Calculated properties

According to WC, orthorhombic LaTaO4 [Pbca] has a calculated minimum direct band gap of 2.554 eV.
According to hybrid DFT (HSE06), rhombohedral ordered In0.375Al0.625Sb0.875As0.125 [R3m] (in the Ga3Al5Sb7As lattice) has a calculated minimum direct band gap of 0.501 eV.
According to HSE12s+SOC, monoclinic LiAgPb2S3 [Cm] has a calculated minimum direct band gap of 1.764 eV and a harmonic average of the effective mass of holes over crystal directions of 0.600 mₑ.
At the DFT (r2SCAN) level, tetragonal ZnGaAlSe4 [I-4] (in the ZnGaAlS4 lattice) shows a calculated minimum direct band gap of 2.683 eV.
According to PBEsol0, trigonal ZrSn3Se8 [P-3m1] (+2.25% [11-20]/[0001] shear strain) has a calculated minimum direct band gap of 1.599 eV.
According to DFT-PBEsol, tetragonal Be2Cd3SSe4 [I-4m2] (+1.5% (001) biaxial strain) has a calculated minimum direct band gap of 1.006 eV.
According to GW (G₀W₀@PBEsol), LiScHf2O6 [R3] (on the lattice of LiScPb2O6) has a calculated minimum direct band gap of 6.750 eV.
According to HSE06+D3, C2H6N10O2 [P-1] (+2% biaxial strain in the (001) plane) has a calculated minimum direct band gap of 4.737 eV, an energy relative to the unstrained structure of 0.697 meV/atom and a mean in-plane stress σ_∥ (positive = tensile) of 1.027 GPa.
According to GW (G₀W₀@HSE06), InAl3BAs5 [Cm] has a calculated minimum direct band gap of 1.756 eV.
According to HSEsol, monoclinic Cu2SiSe3 [P2_1/c] has a calculated minimum direct band gap of 1.995 eV.
According to PBEsol+D3, C10H12N2O8S2 [P-1] (at 0.5 GPa) has a calculated minimum direct band gap of 3.343 eV.
According to r2SCAN0, trigonal Ca3Al3Sn2SbO14 [P321] has a calculated minimum direct band gap of 5.563 eV.
At the mTASK level, monoclinic PtZrSe3Te [Pm] shows a calculated minimum direct band gap of 0.229 eV.
At the DD-r2SCANH level, rhombohedral NaCl3 [R-3m] shows a calculated minimum direct band gap of 5.271 eV.
According to B3LYP, monoclinic Cd3Mg3SSe5 [Cm] has a calculated minimum direct band gap of 2.783 eV.
At the r2SCAN+rVV10 level, Al5Ga2P6As [R3m] (at 4 GPa) shows a calculated minimum direct band gap of 2.365 eV.